First-principles data

Task: estimate the HSE06 hybrid DFT result for V_O + N near the Al2O3/GaN(0001) interface (0.8 Å into amorphous Al2O3 from interface 1 (Ga face, (0001), of GaN)) (remark: one site in one model).
Answer: total spin magnetization in charge state +1 0.00 μB, closest-neighbor bond length of the N atom, to O, charge state +1 1.462 Å and IAO partial charge on N (charge state +1) -0.58 e

Q: What does r2SCAN meta-GGA give for vacancy-mediated migration of Ge in Ni2Si [Pnma, no. 62] (at a Ni lattice site with a paired Ni vacancy, cell axes ordered b < a < c) (remark: this method missed its lab check)?
A: The Q at fixed vacancy concentration is 0.85 eV.

Task: estimate the r2SCAN+rVV10 result for a surface O atom (bonded to 2 Zr, and to Zr of the adsorbate; 0.1 Å above the adsorbate-free surface's top heavy atom) beside intact adsorbed Zr(NEtMe)4 on clean (-111) face of ZrO2 in the monoclinic phase (surface coverage 0.75 nm⁻²).
Answer: smallest bond length d(O–Zr) 2.08 Å, distance from O to its farthest bonded Zr neighbor 2.18 Å and d(O–Zr_ads) 2.16 Å

Q: What does r2SCAN+rVV10 give for tetragonal (P42/nmc) HfO2 with Al on 9.38% of the cation sites and V on 9.38% of the cation sites (stress-free, one quasi-random Hf26Al3V3O64 cell) (remark: the tetragonal cell is distorted, and is tetragonal only on average)?
A: The effective coordination number of O is 2.8 and the mean bond length around O is 2.028 Å.

Task: estimate the r2SCAN+rVV10 on r2SCAN geometries result for interstitially incorporated Ag in amorphous HfSiO4 (q = 0, average of the lowest-energy sites of the cells) (remark: not checked against measurements; a learned potential made the glass; an electronic state is unsure).
Answer: solution energy referenced to bulk Ag 1.98 eV and solution energy relative to a free silver atom -1.19 eV

Q: What does ωB97M-V//r2SCAN+rVV10 with a CCSD(T) cluster correction give for the reaction BCl3(g) + H* → BCl2* + HCl(g) (exchange with a surface group; the two bonds swap partners) at a surface Sn atom next to Ge on H/Ge(001)-(2×1) (in-plane supercell area 2.56 nm²) (remark: not checked against measurements)?
A: The E_ads of the unreacted molecule (negative = bound) is -0.36 eV, the reaction energy ΔE, separated reactants → separated products is 0.49 eV, the reaction energy to the adsorbed product state, referenced to the separated reactants, before desorption is 0.27 eV and the E_des (product) is 0.22 eV.

Task: estimate the harmonic transition-state theory on optB88-vdW//rev-vdW-DF2 result for the reaction Rh(acac)(cod)* → Rh(CH3C(O)CHC(CH2)O)(cod)* + H* on Rh(111) precovered with 5.7 CO per nm² (1.57 nm² cell, acac: acetylacetonate, cod: 1,5-cyclooctadiene) (remark: the same calculation in rev-vdW-DF2 missed its lab check on clean surfaces' barriers; may be too fast, as any rise to the separated fragments isn't counted).
Answer: log10(kf/s⁻¹) at 200 °C 8.0, log10(kf/s⁻¹) at 300 °C 8.9 and log10(kf/s⁻¹) at 400 °C 9.5

Q: What does r2SCAN+rVV10//rev-vdW-DF2 give for bond scission in Mo(HCl)(NH)* to give Mo(NH)* and HCl* on a β-Mo2N(001) slab terminated by Mo and N atoms (remark: the same calculation in rev-vdW-DF2 missed its lab check)?
A: The Ea from the adsorbed reactant is 0.38 eV.

Q: What does transition-state theory on ωB97M-V//r2SCAN+rVV10 give for the reaction O-H* + SbCl3 → O-SbCl2* + HCl (first ligand exchange) on hydroxylated (0001) surface of α-Al2O3 with a bridging OH density of 15.3 nm⁻² (in-plane supercell area 1.37 nm²) (remark: r2SCAN+rVV10 missed its lab check on barriers; a higher saddle may lie on the way)?
A: The log10 of the surface reaction rate constant in s⁻¹, starting from the adsorbed state, at 400 °C is 5.9.

Task: estimate the HISS result for V_O near the interface of orthorhombic Hf0.5Zr0.5O2 with its (100) face on amorphous Al2O3 (1.9 Å from interface 2 in a-Al2O3, coordinated by 3 Al) (remark: one site in one model; not converged with the cell's size; a lower structure may be missing; the same calculation in HSE06 missed its lab check).
Answer: effective correlation energy U_eff at charge state +1 -1.62 eV

Task: estimate the r2SCAN with a full core hole result for an O atom (neighbours Zn at 1.97 Å (which has 4 O), Zn at 1.99 Å (4 O), Zn at 2.09 Å (4 O), In at 2.16 Å (5 O)) in amorphous In-Zn oxide (In:Zn = 1:2) (defect-free, quenched sample 4, 1 eV broadening, energy scale calibrated to ZnO's measured peak) (remark: not checked against measurements; a learned potential made the glass).
Answer: O K-edge σ_abs at peak 1 of 2 0.89 Mb and O K-edge absorption cross section at the 2nd of 2 peaks 0.89 Mb

Task: estimate the LDA on r2SCAN+rVV10 geometries result for an unsupported (100) thin film of β-phase (C2/m) Ga2O3 with a thickness of 6 cation layers ((hkl) relative to a 12.2 Å × 3.0 Å × 5.8 Å cell, 2 × 1 in-plane supercell, adsorbate-free, 1 Al on Ga sites per 35 Å² cell, dopants in the slab's central layers) (remark: not checked against measurements).
Answer: solution energy (taking up corundum and giving off β-Ga2O3) 0.116 eV per Al and magnitude of the doping-induced change in the vacuum-level step 0.10 eV

Task: estimate the ωB97M-V/SMD//B3LYP-D4 result for TS3 for V–O bond cleavage in VO(OH)2-OVO(OH)2 (V2O5 cluster model) by aqueous HF2⁻ (3 further explicit waters, etchant at 1 mol/L, a path on which the metal first binds the new group; at this point: H transfer).
Answer: Wiberg bond order (WBO) of the vanadium–oxygen bond to the leaving group 0.31, IAO charge on the central V atom 1.49 e and IAO charge on the leaving O -0.77 e

Q: What does optB88-vdW//rev-vdW-DF2 give for the reaction H2O* → OH* + H* on Ru(10-15) precovered with 1.2 chd per nm² (1.69 nm² cell, chd: 1,3-cyclohexadiene) (remark: not checked against measurements)?
A: The surface reaction energy ΔE, each adsorbate in its own cell is -0.82 eV.

Task: estimate the HSE06-D3(BJ)//r2SCAN+rVV10 result for the reaction O-H* + SiH3(NiPr2) → O-SiH3* + HNiPr2 (first ligand exchange) on 4H-SiC(0001), with one OH on each top Si atom (0.98 nm² cell) (remark: not checked against measurements; on the hexagonally stacked one of this polytype's two terraces).
Answer: E_ads of the unreacted molecule (negative = bound) -0.55 eV and reaction energy ΔE, separated reactants → separated products -0.63 eV

Q: What does RPBE give for bcc W Σ3 (112)[1-10] symmetric tilt grain boundary containing Ta solute (area per solute atom of 0.74 nm²) (remark: the same calculation in r2SCAN missed its lab check)?
A: The E_seg at the most favorable segregation site, relative to a substitutional site in bulk W (negative if bound) is 0.03 eV.

Q: What does ωB97X-D3(BJ) give for the product complex of the gas-phase silylation TaH3Cp2 + SiH4 → TaH3(SiH3)Cp + CpH (multiplicity = 1)?
A: The H-Si Mayer bond index for the longer of the additional bonds between the reactant fragments is 0.41 and the net charge of the first reactant fragment from Hirshfeld population analysis is 0.03 e.

Q: What does r2SCAN meta-GGA give for V_O near the interface of orthorhombic HfO2 with its (100) face on amorphous SiO2 (5.8 Å into the orthorhombic HfO2 from interface 1, total charge 0, reaction: among the atoms of the O vacancy + H2, a step that breaks Hf-H and forms Hf-H and Hf-H) (remark: one path at one site in one model; a more direct path may be much lower; a doubtful saddle; no saddle lies above both ends; not checked against measurements)?
A: The reverse barrier is 0.86 eV.

Q: What does r2SCAN meta-GGA give for an Al-for-Ge substitution in α-quartz GeO2 [P3121, no. 152] (M_tot = 2 μ_B at q = +1, M_tot = 1 μ_B at q = 0, metastable state at q = 0) (remark: one charge would lose its carrier to a band; from an extrapolated curve; such barriers missed their lab check, and real ones can be far lower)?
A: The classical hole capture barrier at charge 0 from the configuration coordinate diagram is 0.15 eV and the Eb (Marcus), hole capture, q = 0 is 0.16 eV.

Q: What does binary-encounter-Bethe (BEB) theory on G0W0 levels//ωB97X-D3(BJ) give for gaseous Ir(PH3) (name: (phosphine)iridium) (remark: not checked against measurements)?
A: The Maxwellian electron-impact ionization rate coefficient at Te = 2 eV is 1.7e-15 m³/s, the Maxwellian electron-impact ionization rate coefficient at Te = 3 eV is 8.8e-15 m³/s, the Maxwellian electron-impact ionization rate coefficient at Te = 5 eV is 3.8e-14 m³/s and the Maxwellian electron-impact ionization rate coefficient at Te = 10 eV is 1.4e-13 m³/s.

Task: estimate the LAK on r2SCAN geometries result for an O atom (bonded to 3 Ga at 1.90 to 1.92 Å) in Ga2O3 with an amorphous structure (melt-quench model no. 7, without defects) (remark: such values missed their lab check; a learned potential made the glass).
Answer: ¹⁷O quadrupole coupling C_Q (eQV_zz/h) 5.33 MHz

Task: estimate the HISS result for an N dangling bond (backed by two Si) with added H near the interface of Si3N4 on Si(001) (3.3 Å into the amorphous Si3N4 from interface 2) (remark: one site in one model; a lower structure may be missing; not checked against measurements).
Answer: Eb(H) at constant q = 0 (vs. free H atom, Eb > 0 means bound) 4.94 eV, binding energy relative to an isolated H atom with the Fermi level at the Si valence band maximum (positive = bound) 4.84 eV, H binding energy with respect to the isolated atom, Fermi energy at the centre of the Si band gap (positive if binding is favourable) 4.14 eV and binding energy Eb with respect to a free H atom (EF at the Si CBM, Eb > 0 if bound) 3.44 eV

Task: estimate the harmonic transition-state theory on r2SCAN+rVV10//rev-vdW-DF2 result for Si2H6 decomposition (Si2H6* → 2 SiH3*) on Si-terminated CoSi2(111) predosed with 6.3 CH2CHCH2 per nm² (slab cell with a surface area of 1.12 nm²) (remark: the same calculation in rev-vdW-DF2 missed its lab check on clean surfaces' barriers; the surface itself rearranges; the search may have missed a lower arrangement of the layer; no saddle, and the path may rise further).
Answer: log10(kf/s⁻¹) at 200 °C -16.2, log10(kf/s⁻¹) at 300 °C -10.8, log10(kf/s⁻¹) at 400 °C -7.1 and log10 of the reactive sticking coefficient at 300 °C, neglecting site blocking by the layer -22.9

Q: What does PBEsol on r2SCAN+rVV10 geometries give for In on the Al site at the 180° domain boundary on the (21-30) plane in wurtzite AlN (IDB* model, kink interval 2½ cells, step mechanism: kink motion, charge: 0, wall area per defect: 123 Å²) (remark: not checked against measurements)?
A: The Eb to the domain wall (positive if attractive) is 0.019 eV and the defect energy offset between the two domains, magnitude is 0.000 eV.